Computed values

1. ScNbGa (#129): r²SCAN mass density 5.93 g/cm3, decomposition energy (negative if stable) -3 meV/atom, atomization energy per atom 4.91 eV per atom, electronic DOS g(EF) 0.35 per eV per atom
2. SrV2O4Se2 (#1): r²SCAN mean atomic volume 16.3 Å^3/atom
3. GeRu2O5 (#2): r²SCAN mass density 6.58 g/cm3, decomposition energy (negative if stable) 188 meV/atom, atomization energy per atom 5.00 eV per atom, electronic DOS g(EF) 0.23 per eV per atom
4. Mn9Fe (P4/mmm): r²SCAN formation energy 0.02 eV per atom
5. MgCoTe3 (#4): r2SCAN+rVV10 mean atomic volume 26.8 Å^3/atom
6. YBiCoS5 (#2): r2SCAN+rVV10 formation energy -0.90 eV per atom
7. Ga3AlO3 (#36): r²SCAN calculated band gap 0.55 eV
8. BaCu2O3 (#96): r2SCAN+U E(lowest collinear) − E(spin spiral) 0.0 meV per magnetic atom, spin-spiral rotation angle per unit length 0 ° per nm, angle away from parallel or antiparallel alignment for the spiral's nearest rotating spins 0.00 °
9. MoMnCo2 (Fm-3m): r²SCAN formation energy -0.07 eV per atom
10. K3Ni3GeTa3O17 (#156): HSE calculated band gap 2.29 eV
11. KNbTe2 (10-17) (#166): r²SCAN surface formation energy 0.18 J/m²
12. LiFeRh4Al6 (#164): r²SCAN shear modulus 91 GPa, E 231 GPa
13. Ba5Ti2Re2O13 (#63): HSE calculated direct band gap 1.33 eV, mass density 7.53 g/cm3, decomposition energy (negative if stable) 19 meV/atom
14. CsMgH3 (R-3m): r²SCAN mass density 3.20 g/cm3, atomization energy per atom 2.21 eV per atom
15. TiVS2 (#164), double counting: fixed, kelvin: 600: r2SCAN+DMFT at 600 K with a fixed double counting, paramagnetic DMFT bandgap Eg in the PM phase 0.0 eV
16. Na2HgGe (110) (#63): r2SCAN+rVV10 electron work function 2.88 eV